{"compound": "trigonal Ca5Pb2S2I10", "space_group": "P3m1", "method": "r²SCAN+rVV10", "formation energy per atom [eV per atom]": -1.60}
{"compound": "orthorhombic Cu2ZnGa2S5", "space_group": "C2221", "system": "without spin polarization", "method": "r2SCAN", "calculated E_g [eV]": 1.37}
{"compound": "hexagonal PaNiP", "space_group": "P63/mmc", "system": "wavelength: 633, thickness: 10", "method": "r2SCAN", "chroma √(a*² + b*²)": 6, "integrated solar absorptance A_sol of an optically flat surface [%]": 48, "daylight transmission through a film of thickness 10 nm [%]": 20, "energy width of the hyperbolic regime [eV]": 0.00}
{"compound": "Tl2SCl6", "space_group": "Fm-3m", "method": "r²SCAN+rVV10", "formation energy per atom [eV per atom]": -0.76}
{"compound": "cubic MnNiP", "space_group": "F-43m", "method": "r2SCAN", "ρ [g cm⁻³]": 5.96, "decomposition energy (negative if stable) [meV/atom]": 157, "E_coh per atom [eV per atom]": 4.24, "DOS at E_F [per eV per atom]": 0.26}
{"compound": "orthorhombic TlCuCl2F", "space_group": "Cmme", "method": "r²SCAN+rVV10", "magnetic moment [μB per atom]": 0.00}
{"compound": "CuTe2", "space_group": "Pa-3", "method": "r2SCAN", "atomic volume [Å³/atom]": 24.4}
{"compound": "tetragonal VF2 (vanadium(II) fluoride)", "space_group": "I41/amd", "method": "r2SCAN", "formation energy per atom [eV per atom]": -2.92}
{"compound": "monoclinic Na2BiAs", "space_group": "P21/c", "method": "r²SCAN+rVV10", "ρ [g cm⁻³]": 5.04, "E_coh per atom [eV per atom]": 2.38}
{"compound": "Li2MnOSe", "space_group": "Imma", "method": "r2SCAN", "degree of spin polarisation of a current flowing in the best direction [%]": 0.0, "maximal altermagnetic spin-splitting energy [eV]": 0.00, "mean altermagnetic band splitting [eV]": 0.000, "energy of the lowest non-altermagnetic order relative to the lowest altermagnetic order [meV per magnetic atom]": -77.6}
{"compound": "tetragonal LaCl2 (lanthanum dichloride)", "space_group": "I4/mmm", "method": "PBE", "atomic volume [Å³/atom]": 29.8}
{"compound": "Hf3B2N2", "space_group": "R-3m", "method": "PBE", "ρ [g cm⁻³]": 12.60, "decomposition energy (negative if stable) [meV/atom]": 13, "E_coh per atom [eV per atom]": 7.41, "DOS at E_F [per eV per atom]": 0.22}
{"compound": "orthorhombic Ta4V3W6Al3", "space_group": "Pmm2", "method": "r2SCAN", "magnetic moment [μB per atom]": 0.00}
{"compound": "TlGaTe2", "space_group": "I4/mcm", "method": "PBE", "ρ [g cm⁻³]": 6.79, "decomposition energy (negative if stable) [meV/atom]": -55, "E_coh per atom [eV per atom]": 2.73}
{"compound": "orthorhombic Ra3BaCo4O12", "space_group": "Pmm2", "method": "r2SCAN", "formation energy per atom [eV per atom]": -2.01}
{"compound": "trigonal BaSr2CdSi2O8", "space_group": "P-3", "method": "HSE06", "atomic volume [Å³/atom]": 14.2}
{"compound": "orthorhombic Sc2MnFeSi2", "space_group": "Pmc21", "method": "r2SCAN", "magnetic moment [μB per atom]": 0.00}
{"compound": "trigonal NiMnI2", "space_group": "P3m1", "method": "HSE06", "calculated lowest direct bandgap [eV]": 2.01}
{"compound": "cubic Li2MgGe", "space_group": "Fm-3m", "method": "HSE06", "magnetic moment [μB per atom]": 0.00}
{"compound": "triclinic CsKCr3S4", "space_group": "P1", "method": "r²SCAN+rVV10", "remark": "the magnetic order is undecided", "largest atom-resolved magnetic moment [Bohr magnetons]": 3.14, "spontaneous magnetization [T]": 0.00, "energy by which FM order is favored over the best competing order [meV per magnetic atom]": -214}
{"compound": "rhombohedral BaPtF6 (barium hexafluoroplatinate)", "space_group": "R-3", "method": "HSEsol", "calculated E_g [eV]": 5.03}
{"compound": "cubic LiCu3HfS4", "space_group": "P-43m", "method": "PBE", "atomic volume [Å³/atom]": 19.8}
{"compound": "KAgBi2O4", "space_group": "C2/m", "method": "HSE06", "calculated lowest direct bandgap [eV]": 3.15, "ρ [g cm⁻³]": 6.33, "decomposition energy (negative if stable) [meV/atom]": 22}
{"compound": "monoclinic K4Ag3O4", "space_group": "C2/m", "method": "r2SCAN", "formation energy per atom [eV per atom]": -0.80}
{"compound": "orthorhombic AlAsO3 (aluminum arsenite)", "space_group": "Pnma", "method": "r²SCAN+rVV10", "ρ [g cm⁻³]": 5.09, "decomposition energy (negative if stable) [meV/atom]": 220, "E_coh per atom [eV per atom]": 5.19}
{"compound": "tetragonal BaSr2Zr2O7", "space_group": "I4/mmm", "method": "r2SCAN", "atomic volume [Å³/atom]": 15.3}
{"compound": "triclinic CaDyV2O6", "space_group": "P-1", "method": "r²SCAN+U", "atomic volume [Å³/atom]": 11.0}
{"compound": "trigonal CsScP2O7", "space_group": "P312", "method": "DD-r²SCANH with spin-orbit coupling", "difference between the lowest direct and fundamental band gaps (E_dir − E_g) in DD-r2SCANH [eV]": 0.04}
{"compound": "tetragonal AlPS4 (aluminum thiophosphate)", "space_group": "P-42c", "method": "HSE06", "calculated lowest direct bandgap [eV]": 4.11}
{"compound": "NaY(CO3)2", "space_group": "R-3c", "method": "an optimally tuned hybrid with spin-orbit coupling", "calculated E_g [eV]": 8.63}
{"compound": "monoclinic Sr2CoO3Cl", "space_group": "P21/m", "method": "r²SCAN+U+rVV10", "ρ [g cm⁻³]": 4.88}
{"compound": "Li2TlSbF6", "space_group": "R3", "method": "rev-vdW-DF2", "formation energy per atom [eV per atom]": -2.48}